First-principles data

1. NaSCN [Pnma]: r²SCAN principal EFG component V_zz at the N site -4.07 ×10²¹ V/m², asymmetry parameter of the electric field gradient at N 0.05, N quadrupolar coupling constant C_Q (absolute value) 2.01 MHz, highest N NQR frequency 1.54 MHz, principal EFG component V_zz at the S site 22.0 ×10²¹ V/m², asymmetry parameter of the electric field gradient at S 0.04
2. tetragonal BaRhSn2Ge (barium rhodium tin germanide) [I4mm, No. 107]: r²SCAN principal EFG component V_zz at the Ba site 2.96 ×10²¹ V/m², asymmetry parameter of the electric field gradient at Ba 0.00, Ba quadrupolar coupling constant C_Q (absolute value) 16.9 MHz, highest Ba NQR frequency 8.45 MHz, principal EFG component V_zz at the Rh site -0.68 ×10²¹ V/m², asymmetry parameter of the electric field gradient at Rh 0.00
3. La2Pt2Te [I4/mmm]: r2SCAN+rVV10 principal EFG component V_zz at the La site -6.73 ×10²¹ V/m², asymmetry parameter of the electric field gradient at La 0.00, La quadrupolar coupling constant C_Q (absolute value) 33.5 MHz, highest La NQR frequency 7.19 MHz, principal EFG component V_zz at the Te site 4.00 ×10²¹ V/m², asymmetry parameter of the electric field gradient at Te 0.00
4. orthorhombic Zr-Ti-Ni compound ZrTi5Ni6 [Cmmm, No. 65]: r²SCAN principal EFG component V_zz at the Zr site -4.70 ×10²¹ V/m², asymmetry parameter of the electric field gradient at Zr 0.04, Zr quadrupolar coupling constant C_Q (absolute value) 20.0 MHz, highest Zr NQR frequency 6.00 MHz
5. HfCuGe [I4/mmm]: r²SCAN principal EFG component V_zz at the Hf site -0.61 ×10²¹ V/m², asymmetry parameter of the electric field gradient at Hf 0.00, Hf quadrupolar coupling constant C_Q (absolute value) 49.9 MHz, highest Hf NQR frequency 10.7 MHz, principal EFG component V_zz at the Cu site -1.35 ×10²¹ V/m², asymmetry parameter of the electric field gradient at Cu 0.86
6. Cs2CaMgAs2 [P-4m2]: r2SCAN+rVV10 principal EFG component V_zz at the Cs site 1.52 ×10²¹ V/m², asymmetry parameter of the electric field gradient at Cs 0.35, Cs quadrupolar coupling constant C_Q (absolute value) 0.126 MHz, highest Cs NQR frequency 0.027 MHz, principal EFG component V_zz at the Ca site 1.63 ×10²¹ V/m², asymmetry parameter of the electric field gradient at Ca 0.00
7. rhombohedral Ti-V-W compound Ti2V3W2 [R-3m, No. 166]: r²SCAN principal EFG component V_zz at the Ti site 0.71 ×10²¹ V/m², asymmetry parameter of the electric field gradient at Ti 0.00, Ti quadrupolar coupling constant C_Q (absolute value) 4.25 MHz, highest Ti NQR frequency 0.912 MHz, principal EFG component V_zz at the W site -2.34 ×10²¹ V/m², asymmetry parameter of the electric field gradient at W 0.00
8. Ba2In6Sn3 [P-62m]: r²SCAN principal EFG component V_zz at the Ba site -3.52 ×10²¹ V/m², asymmetry parameter of the electric field gradient at Ba 0.00, Ba quadrupolar coupling constant C_Q (absolute value) 20.1 MHz, highest Ba NQR frequency 10.0 MHz, principal EFG component V_zz at the Sn site 11.2 ×10²¹ V/m², asymmetry parameter of the electric field gradient at Sn 0.89
9. tetragonal ordered BaZr0.75Ti0.25O3 [I4mm, No. 107]: r²SCAN principal EFG component V_zz at the Ba site -2.69 ×10²¹ V/m², asymmetry parameter of the electric field gradient at Ba 0.06, Ba quadrupolar coupling constant C_Q (absolute value) 15.4 MHz, highest Ba NQR frequency 7.68 MHz, principal EFG component V_zz at the Ti site 0.08 ×10²¹ V/m², asymmetry parameter of the electric field gradient at Ti 0.00
10. orthorhombic LuTeCl [Pmmn, No. 59]: r2SCAN+rVV10 principal EFG component V_zz at the Lu site -6.67 ×10²¹ V/m², asymmetry parameter of the electric field gradient at Lu 0.94, Lu quadrupolar coupling constant C_Q (absolute value) 563 MHz, highest Lu NQR frequency 109 MHz, principal EFG component V_zz at the Te site 6.25 ×10²¹ V/m², asymmetry parameter of the electric field gradient at Te 0.17
11. monoclinic NbOCl2 (niobium oxydichloride) [C2/m, No. 12]: r2SCAN+rVV10 principal EFG component V_zz at the Nb site -19.2 ×10²¹ V/m², asymmetry parameter of the electric field gradient at Nb 0.11, Nb quadrupolar coupling constant C_Q (absolute value) 148 MHz, highest Nb NQR frequency 24.7 MHz, principal EFG component V_zz at the O site -1.98 ×10²¹ V/m², asymmetry parameter of the electric field gradient at O 0.20
12. Ca2Ir3O9 [Im-3]: r²SCAN principal EFG component V_zz at the Ca site 5.75 ×10²¹ V/m², asymmetry parameter of the electric field gradient at Ca 0.08, Ca quadrupolar coupling constant C_Q (absolute value) 5.68 MHz, highest Ca NQR frequency 1.22 MHz
13. tetragonal Zr3Ni4Bi2Sb2 (zirconium nickel bismuth antimonide) [I-42m, No. 121]: r²SCAN principal EFG component V_zz at the Ni site -2.69 ×10²¹ V/m², asymmetry parameter of the electric field gradient at Ni 0.67, Ni quadrupolar coupling constant C_Q (absolute value) 10.6 MHz, highest Ni NQR frequency 5.66 MHz, principal EFG component V_zz at the Bi site -25.7 ×10²¹ V/m², asymmetry parameter of the electric field gradient at Bi 0.44
14. trigonal NaCuNiF6 (sodium copper nickel fluoride) [P-31c, No. 163]: r2SCAN+U principal EFG component V_zz at the Na site -0.25 ×10²¹ V/m², asymmetry parameter of the electric field gradient at Na 0.00, Na quadrupolar coupling constant C_Q (absolute value) 0.636 MHz, highest Na NQR frequency 0.318 MHz, principal EFG component V_zz at the Cu site -0.164 ×10²¹ V/m², asymmetry parameter of the electric field gradient at Cu 0.00
15. rhombohedral SmCo12B6 (samarium cobalt boride) [R-3m, No. 166]: r²SCAN principal EFG component V_zz at the B site 0.70 ×10²¹ V/m², asymmetry parameter of the electric field gradient at B 0.65, B quadrupolar coupling constant C_Q (absolute value) 0.688 MHz, highest B NQR frequency 0.367 MHz
16. eta-Nb3Fe3N: r²SCAN principal EFG component V_zz at the Nb site 3.14 ×10²¹ V/m², asymmetry parameter of the electric field gradient at Nb 0.46, Nb quadrupolar coupling constant C_Q (absolute value) 24.3 MHz, highest Nb NQR frequency 3.98 MHz, principal EFG component V_zz at the N site -0.34 ×10²¹ V/m², asymmetry parameter of the electric field gradient at N 0.00
17. monoclinic ordered Rb0.75Li0.25TlCl2 [C2/m, No. 12]: r2SCAN+rVV10 principal EFG component V_zz at the Li site 0.099 ×10²¹ V/m², asymmetry parameter of the electric field gradient at Li 0.12, Li quadrupolar coupling constant C_Q (absolute value) 0.096 MHz, highest Li NQR frequency 0.048 MHz
18. hexagonal Sr2CuAuAs2 (strontium copper gold arsenide) [P-6m2, No. 187]: r²SCAN principal EFG component V_zz at the Sr site -1.00 ×10²¹ V/m², asymmetry parameter of the electric field gradient at Sr 0.00, Sr quadrupolar coupling constant C_Q (absolute value) 7.39 MHz, highest Sr NQR frequency 1.23 MHz, principal EFG component V_zz at the Cu site 8.82 ×10²¹ V/m², asymmetry parameter of the electric field gradient at Cu 0.00
19. Hf2NbIn [P4/mmm]: r²SCAN principal EFG component V_zz at the Hf site 2.42 ×10²¹ V/m², asymmetry parameter of the electric field gradient at Hf 0.00, Hf quadrupolar coupling constant C_Q (absolute value) 197 MHz, highest Hf NQR frequency 42.3 MHz, principal EFG component V_zz at the Nb site 11.3 ×10²¹ V/m², asymmetry parameter of the electric field gradient at Nb 0.00
20. monoclinic ZrTa6C3S6 [C2/m, No. 12]: r²SCAN principal EFG component V_zz at the Zr site -6.61 ×10²¹ V/m², asymmetry parameter of the electric field gradient at Zr 0.06, Zr quadrupolar coupling constant C_Q (absolute value) 28.1 MHz, highest Zr NQR frequency 8.43 MHz
21. orthorhombic C9H8N2O7 [Fdd2, No. 43]: r2SCAN+rVV10 principal EFG component V_zz at the N site 12.4 ×10²¹ V/m², asymmetry parameter of the electric field gradient at N 0.85, N quadrupolar coupling constant C_Q (absolute value) 6.14 MHz, highest N NQR frequency 5.91 MHz
22. orthorhombic Lu-Mn compound LuMn2 [Cmcm, No. 63]: r²SCAN principal EFG component V_zz at the Lu site -3.81 ×10²¹ V/m², asymmetry parameter of the electric field gradient at Lu 0.03, Lu quadrupolar coupling constant C_Q (absolute value) 322 MHz, highest Lu NQR frequency 68.9 MHz
23. rhombohedral La-In-Ga compound La4InGa2 [R-3m, No. 166]: r²SCAN principal EFG component V_zz at the In site -4.66 ×10²¹ V/m², asymmetry parameter of the electric field gradient at In 0.00, In quadrupolar coupling constant C_Q (absolute value) 87.0 MHz, highest In NQR frequency 14.5 MHz, principal EFG component V_zz at the Ga site 0.94 ×10²¹ V/m², asymmetry parameter of the electric field gradient at Ga 0.00
24. tetragonal Pd8Zn2P (palladium zinc phosphide) [P4/mmm, No. 123]: r²SCAN principal EFG component V_zz at the Zn site 0.04 ×10²¹ V/m², asymmetry parameter of the electric field gradient at Zn 0.00, Zn quadrupolar coupling constant C_Q (absolute value) 0.133 MHz, highest Zn NQR frequency 0.040 MHz, principal EFG component V_zz at the P site 0.62 ×10²¹ V/m², asymmetry parameter of the electric field gradient at P 0.00